gas-phase dissociative electron attachment e⁻ + Hf(OMe)4(OMe2) → Hf(OMe)4⁻ + Me2O | ωB97M-V//ωB97X-D3(BJ) (remark: not checked against measurements) | thermochemical threshold at 0 K: 1.28 eV
SiO₂/4H-SiC(11̄00), Si atom (bonded to 3 O at 1.59 to 1.91 Å and 1 C at 1.87 Å; 2.7 Å from the defect's centre; 0.7 Å into the amorphous SiO2 from the interface) at an O vacancy (charge +2; 0.3 Å into the amorphous SiO2 from the interface) in a stack | hybrid DFT (HSE06) (remark: one small model of the interface) | q_IAO(Si) in the ground state: 1.62 e
α-cristobalite SiO₂(101) surface with 2.4 trimethylsiloxy and 2.4 OH groups per nm², those unreacted C-H bonds that were held in place (30 per cell) around the step O-H* + SiMe3(NMe2) → O-SiMe3* + HNMe2, A_cell = 1.6 nm² | finite-field PBEsol (remark: not checked against measurements; one of several forms of this termination; the product may have lower forms; each bond is taken as a local mode) | total IR int. of their str. modes (after step, out-of-plane E-field): 24 km/mol
aminated m-HfO₂(001) (3.8 bridging NH₂, 3.8 bridging OH per nm²) with adsorbed MoCl₅, adsorbed as the whole molecule, 0.95 per square nanometre | ωB97M-V//r2SCAN+rVV10 (remark: not checked against measurements; partly dissociated, with a bond stretched by over 18%; the surface is metastable, as it has a lower form) | E_slab+ads − E_slab − E_ads,free: -2.19 eV
elementary step SiHCl₃* → SiHCl₂* + Cl* on CoSi(100) (Co/Si termination, CO precoverage 3.4 nm⁻²), lateral cell area: 1.17 nm² | rev-vdW-DF2 (remark: this method missed its lab check on clean surfaces' barriers; only an estimate, as no saddle converged; the clean surface's value is doubtful) | transition-state destabilisation relative to the clean surface, both energies referenced to the gas (positive = less stable): -0.10 eV
amorphous In-Ga oxide (In:Ga = 3:1), O atom (bonded to 4 In; 2.71 Å from the defect) at interstitial H (charge +1; as a hydroxyl; nearest metals In at 2.4 Å, In at 2.4 Å, In at 2.8 Å, In at 2.9 Å and In at 2.9 Å) | DFT (r2SCAN) (remark: such values missed their lab check; a learned potential made the glass) | ¹⁷O quadrupole coupling C_Q (eQV_zz/h): 1.52 MHz | η_Q: 0.18
Ge/TaC(100) (single adatom, bare surface) | r2SCAN+rVV10 | adatom–C bond length (shortest) at the most stable site: 1.98 Å | vertical distance above the outermost atom of the clean surface, at the minimum-energy site: 1.82 Å | net Bader charge at the lowest-energy adsorption site: -0.10 e | adatom spin moment magnitude (Hirshfeld) at the preferred adsorption site: 0.00 μ_B
polar o-Hf₀.₅Zr₀.₅O₂ with 3.12% of the cations replaced by Be and 1.56% of the O sites left vacant as compensation, (001) film with ε_xx = ε_yy = +2% in the film plane, one Zr₁₆Hf₁₅BeO₆₃ SQS supercell, homogeneous reversal, former spacer layers carrying the polarization afterwards and former polar layers acting as spacers | r2SCAN+rVV10 | mean anion displacement between the two polarization states, relative to the cations: 0.461 Å | path-averaged effective charge of an anion: -1.93 e
non-crystalline In–Ga–Zn oxide with [In]:[Ga]:[Zn] = 2:1:2, Zn atom (bonded to 4 O; 2.49 Å from the defect) at interstitial H (charge +1; as a hydroxyl; nearest metals Zn at 2.4 Å, Zn at 2.5 Å, Zn at 2.5 Å, In at 2.6 Å and In at 3.0 Å) | LAK on r2SCAN geometries (remark: such values missed their lab check; a learned potential made the glass; includes a lasting rearrangement of the glass) | C_Q(⁶⁷Zn): -17.9 MHz
the third intermediate in the aqueous cleavage of the Si-N bond of Si(CH3)(NH2)2-NHSiH3 (a cluster model of SiCN) by F⁻ with NH4⁺, 3 further explicit waters, etchant at 1 mol/L, its parts already together, associative path; at this point: adduct | B3LYP-D4/C-PCM | internuclear distance of the scissile Si–N bond to the leaving group: 2.189 Å | Si–F bond distance (new bond): 1.715 Å | new bond–leaving group bond angle: 175 °
hexagonal GaN (P63mc) with F substituting for 2.78% of the N atoms (1.2×10²¹ cm⁻³), neutral dopant array, unrelaxed cell (undoped r2SCAN lattice), site symmetry m, SOC off | HSE06 on r2SCAN geometries (remark: not checked against measurements; another form is close in energy, and other methods may prefer it) | calculated center of gravity of the in-gap impurity band relative to the valence-band maximum: 1.55 eV | calculated lower edge of the impurity band (IB) in the bandgap relative to E_V: 1.18 eV | calculated upper edge of the in-gap impurity band relative to the VBM: 1.64 eV | fractional occupation of the impurity band in the band gap: 100 % | F-projected weight of the in-gap impurity band: 9 % | proportion of the impurity-induced gap states on the fluorine atom's nearest neighbours: 41 %
an antiparallel bilayer of H-WTe2 on SnS2 midway between AbC AcA and AbC BaB stacking, sites lettered from the bottom, anions in capitals, strained to a common lattice | optB86b-vdW (remark: not checked against measurements; rough, as the gap is nearly or fully closed) | electrostatic potential jump from the vacuum below to the vacuum above: 360.7 mV
polar o-Hf₀.₅Zr₀.₅O₂ with 12.5% of the cations replaced by Eu and 3.12% of the O sites left vacant as compensation, zero stress, one Hf₁₄Zr₁₄Eu₄O₆₂ special quasirandom structure (SQS) | r2SCAN+rVV10 | Z*(Eu), mean: 4.04 e | Z*(Hf), mean: 5.17 e | Z*(Zr), mean: 5.28 e | Z*(O), mean: -2.62 e
cleavage of Al(CH₃)ClI* into Al(CH₃)Cl* + I* on a D0₂₃ ZrAl₃(110) slab terminated by Al | harmonic transition-state theory on RPBE//rev-vdW-DF2 (remark: no saddle, as the path falls straight to the products) | log10 of the forward rate constant in s⁻¹ at 200 °C: 13.0 | log10 of the forward rate constant in s⁻¹ at 300 °C: 12.9 | log10 of the forward rate constant in s⁻¹ at 400 °C: 12.8 | lg(k_rev/s⁻¹) at 300 °C, site-normalised, unit coverages: 10.1 | log10 of the probability of reaction per surface impingement from the gas at 300 °C: 0.0
a single H adatom on Re(0001) | RPBE (remark: the same calculation in r2SCAN+rVV10 missed its lab check on barriers) | E_a for hopping along the fast-diffusion direction: 0.183 eV
a Si vacancy near the interface of Al2O3 on Si(001), 8.6 Å into the Si from interface 2, the lower (001) face of Si against Al2O3, at a site bonded to 4 Si | hybrid DFT (HSE06) (remark: one site in one model; a broken-symmetry spin state; this method missed its lab check) | defect effective U parameter centered on charge state 0: 0.52 eV